First-principles data

| compound | symmetry | method | result |
|---|---|---|---|
| LiSmO₂ (lithium samarium oxide) | Pnma, No. 62 | r²SCANh | volume 13.3 Å³/atom |
| Lu2VO5 | P212121 | r²SCAN+U | enthalpy of formation -3.40 eV per atom |